Calculated properties

Formula  Symmetry  System  Method  Remark  Result
gaseous SnF2I  -  name: difluoroiodotin  ωB97X-D3(BJ)  -  zero-point vibrational energy 0.114 eV
F at the Σ13(431)[-111] symmetric tilt GB in bcc Mo  -  interstitial, 0.99 solute atoms/nm²  LAK + Landauer transport  the same calculation in r2SCAN missed its lab check on pure metals' clean boundaries; may not be converged  solute-induced increase in specific grain boundary resistance 0.065 fΩ m²; specific resistance 0.928 fΩ m²; 1 − T̄ (T̄ = mean electron transmission probability) 51.4 %; Landauer–Büttiker conductance per unit area 0.5541 ×10¹⁵ S/m²
wurtzite AlN doped with 8.33% Gd on the cation sites  -  (0001) film with ε<sub>xx</sub> = ε<sub>yy</sub> = +2% in the film plane, one Al<sub>44</sub>Gd<sub>4</sub>N<sub>48</sub> SQS supercell, all dipoles reversed together via the layered hexagonal structure  PBEsol  -  spontaneous polarisation along c, taken as half the switched charge 115.9 μC/cm2
cubic AlMo<sub>3</sub>  #223  Mo vacancy defect (Vac<sub>Mo</sub>)  PBEsol + transition-state theory with r2SCAN vibrations  the same calculation in r2SCAN missed its lab check on diffusion in compounds  log10 D<sub>d</sub> (D<sub>d</sub> in cm²/s, diffusivity of the defect itself, T = 300 °C) -16.1
hexagonal ZnO (zinc(II) oxide)  #186  interstitial sodium at an IDB*-type inversion domain boundary on the (10-10) plane, defect charge of +1  r²SCAN  -  net atomic charge of Na from Bader analysis, lowest-energy site in the fault 0.83 e; shortest interatomic distance from Na at its lowest-energy position in the fault 2.18 angstrom; net atomic charge of Na from Bader analysis, far from the fault 0.82 e; Na nearest-neighbour distance far from the fault plane 2.148 angstrom
Cl on S's site near the interface of amorphous HfO2 on monolayer MoS2  -  interface 1, 1.3 Å deep in the monolayer MoS<sub>2</sub>  HISS  one site in one model; shallow levels aren't counted; includes a wider rearrangement of the stack; a broken-symmetry spin state; its depth differs with its charge  stable charge state with the Fermi level at the VBM of monolayer MoS<sub>2</sub> 1 e; thermodynamically stable charge state q at E<sub>F</sub> = E<sub>c</sub> of monolayer MoS<sub>2</sub> -3 e
H-terminated Si(001)-(2×1)  -  reaction Si3H8(g) + H* → Si2H5* + SiH4(g) (exchange with a surface group; the molecule's Si atom gives one of its own H atoms to the leaving group, and takes the surface's) at a surface Ge atom next to Ge, 2.36 nm² surface cell  transition-state theory on RPBE//r2SCAN+rVV10  not checked against measurements  log10 of the reaction rate per free site in s⁻¹ from the gas at 1 Torr and 400 °C -14.5; log10 of the reaction rate per free site in s⁻¹ from the gas at 1 Torr and 600 °C -10.9; log10 of the reaction rate per free site in s⁻¹ from the gas at 1 Torr and 800 °C -8.6; log10 of the reaction rate per free site in s⁻¹ from the gas at 1 Torr and 1000 °C -7.0
gas-phase reaction AlMe2(SiCl3) → AlMe2 + SiCl3  -  -  a collision-limit estimate on CCSD(T)//PBE0-D3(BJ)  not checked against measurements  upper-limit estimate of log10(k<sub>∞</sub> / s⁻¹) at T = 200 °C -16.5; upper-limit estimate of log10(k<sub>∞</sub> / s⁻¹) at T = 300 °C -10.4; upper-limit estimate of log10(k<sub>∞</sub> / s⁻¹) at T = 400 °C -6.2
h-boron nitride  -  B vacancy defect (Vac<sub>B</sub>), at the measured lattice, charge -2, spin 1/2, about Cs symmetry, nucleus: B with 3 N at 1.40 to 1.49 Å, 1.4 Å from the atom with the most spin, mean of 2 alike  r2SCAN on HSE06 geometries  in a test radical the isotropic part was over 25% off the all-electron value  ¹¹B isotropic HFCC 6.72 MHz; ¹¹B anisotropic hyperfine constant b (A∥ = a + 2b) 5.07 MHz
low-density a-InGaZnO<sub>4</sub> model with ρ = 5.24 g·cm⁻³  -  O atom (of a hydroxyl; neighbours Ga at 1.85 Å (which has 4 O), Zn at 2.04 Å (3 O); H at 0.984 Å; 0.98 Å from the defect) at interstitial H (charge -1; as a hydroxyl; nearest metals Ga at 2.3 Å, Zn at 2.6 Å, Ga at 2.7 Å, Ga at 3.0 Å and In at 3.6 Å)  HSE06 on r2SCAN geometries  such values missed their lab check; a learned potential made the glass; metals trap two of the electrons, and in HSE06 such forms are almost never as stable as charge +1  oxygen-17 quadrupolar coupling C_Q 7.39 MHz; η<sub>Q</sub> 0.47
α-quartz SiO2  P3221  vacancy of O next to a vacancy of Si, net spin 0 μB at charge +2 and 1 μB at charge +1, in a metastable form at charge +2  HISS  a lower electronic state was found; it has rearranged away from the named sites; one charge is never the lowest (negative U); an unsure charge correction; from an extrapolated curve; such values missed their lab check  relaxation energy in charge state +2, from the equilibrium geometry of charge state +1 4.98 eV
bixbyite In2O3  Ia-3  Fe on In's site, charge +1, spin 2, on the In site with 6 O at a mean 2.19 Å, about C2 symmetry, nucleus: O with 1 Fe at 2.03 Å and 3 In at 2.17 to 2.24 Å, 2.03 Å from the atom with the most spin, mean of 2 alike  DD-PBE0 on HSE06 geometries  -  isotropic hyperfine parameter a for ¹⁷O -4.39 MHz; electron–nuclear dipolar coupling constant T for ¹⁷O (A∥ = A<sub>iso</sub> + 2T) 0.69 MHz; ¹⁷O quadrupole coupling constant -2.84 MHz; ∫(ρ↑ − ρ↓) dV over the atom's Voronoi cell -0.012 electrons
Al atom inserted into amorphous ZrO<sub>2</sub>  -  +3 charge state, average over supercells  PBEsol on r2SCAN geometries  not checked against measurements; a learned potential made the glass; a lower path may be missing  migration energy barrier to a distance of 10 Å, referenced to the lowest site 3.36 eV
hydroxylated (-111) face of monoclinic-phase ZrO<sub>2</sub> bearing 4.5 bridging OH groups per square nanometer  -  surface Zr atom (bonded to 6 O, and to N of the adsorbate; 1.8 Å below the adsorbate-free surface's top heavy atom) beside intact adsorbed aniline, at a coverage of 0.75/nm²  r2SCAN on r2SCAN+rVV10 geometries  a bond of the surface opens  Zr Bader charge (ground state) 2.63 e; final-state Bader charge of Zr, including the core-hole charge 2.66 e
polar orthorhombic (Pca21) Hf<sub>0.5</sub>Zr<sub>0.5</sub>O<sub>2</sub> with Ge on 6.25% of the cation sites  -  (001) thin film, in-plane biaxial strain -1%, one Hf<sub>15</sub>Zr<sub>15</sub>Ge<sub>2</sub>O<sub>64</sub> quasirandom supercell, homogeneous ferroelectric switching with the path passing through the tetragonal polymorph  LDA  the same calculation in r2SCAN+rVV10 missed its lab check; real films switch at far lower fields  forward-switching intrinsic E<sub>c</sub>, from the steepest gradient of the energy–polarization path 10.0 MV/cm; intrinsic E<sub>c</sub> from the steepest slope of the path (backward) 10.0 MV/cm
SiO<sub>2</sub> film on the Si(001) substrate in model 3  -  O atom (bonded to 2 Si at 1.61 to 1.62 Å with an angle of 157°; 4.7 Å into the amorphous SiO2 from the interface) in a stack  HSE06 ΔSCF  atoms' shifts narrowly missed their lab check; one small model of the interface  oxygen 1s binding energy minus its average over the interior of the amorphous SiO<sub>2</sub> layer 0.14 eV
5-layer stack of WSe2 in AbA BaB CbC BcB CbC stacking  -  stacking order: bottom → top, anions: uppercase  rev-vdW-DF2 with spin-orbit coupling  not checked against measurements  calculated E<sub>g</sub> 0.93 eV
vapor-phase conversion of Ir(CH<sub>2</sub>CHCH<sub>2</sub>)(CO)<sub>3</sub> into Ir(CH<sub>2</sub>CHCH<sub>2</sub>)(SiH<sub>2</sub>Cl)Cl(CO)<sub>3</sub> via SiH<sub>2</sub>Cl<sub>2</sub> oxidative addition  -  -  transition-state theory with Eckart tunneling on ωB97M-V//ωB97X-D3(BJ)  this method missed its lab check on rates; may be far slower at low pressure  log10 per-collision reaction probability (HPL, 100 °C) -21.5; log10 per-collision reaction probability (HPL, 200 °C) -18.2; log10 per-collision reaction probability (HPL, 300 °C) -16.0; log10 per-collision reaction probability (HPL, 400 °C) -14.4
polar orthorhombic (Pca21) Hf<sub>0.5</sub>Zr<sub>0.5</sub>O<sub>2</sub> with Ce on 6.25% of the cation sites  -  (001) film, -2% biaxial strain, one Hf<sub>15</sub>Zr<sub>15</sub>Ce<sub>2</sub>O<sub>64</sub> SQS  r2SCAN+rVV10  -  Ce effective coordination number 6.7; d<sub>mean</sub>(Ce), bond length 2.246 angstrom; Hf effective coordination number 6.8; d<sub>mean</sub>(Hf), bond length 2.120 angstrom; Zr effective coordination number 6.8; d<sub>mean</sub>(Zr), bond length 2.131 angstrom
bare ruthenium(0001)  -  HfCl4 adsorbed on a full inhibitor layer of (dimethylamino)trimethylsilane (bound by SiMe3(NMe2) → SiC5H14N* + ½ H2; 1.9 per nm²), 1.57 nm² supercell  r2SCAN+rVV10  not checked against measurements; it binds more strongly between the inhibitors  molecular adsorption energy (negative if bound) -0.44 eV
gaseous SiF(OMe)3  -  name: fluorotrimethoxysilane  ωB97M-V//ωB97X-D3(BJ)  not checked against measurements  vertical ionization energy 10.93 eV; adiabatic ionization energy 10.01 eV
gas-phase reaction ZnCl(NEtMe) → ZnHCl + MeN=CHMe  -  -  CCSD(T)//PBE0-D3(BJ)  not checked against measurements  reaction enthalpy at 298 K 87.4 kJ/mol
reactant complex for gas-phase oxidative addition of H<sub>2</sub>O to Co(CO)<sub>2</sub>(NO) to give CoH(OH)(CO)<sub>2</sub>(NO)  -  spin-zero state  PBE0-D3(BJ)//ωB97X-D3(BJ)  not checked against measurements; spin-contaminated  ΔH(298 K) relative to separated reactants -50.8 kJ/mol
reaction TaCl<sub>5</sub>* + Si* → TaCl<sub>4</sub>* + SiCl* on Si-terminated TaSi<sub>2</sub>(10-12)  -  -  r2SCAN+rVV10//rev-vdW-DF2  the same calculation in rev-vdW-DF2 missed its lab check; the barrier may be far too high, as the path may not begin at the reactant's lowest pose  energy barrier measured from the isolated adsorbed reactants 1.11 eV